DFT results

crystal, case, functional, remark, ΔE_ads (negative means binding) [eV]
O3 adsorbed on α-quartz SiO2(0001) with 9.7 geminal silanols per nm², "coverage 0.70 per nm², intact", HSE06-D3//r²SCAN+rVV10, the same calculation in r2SCAN+rVV10 missed its lab check, -0.13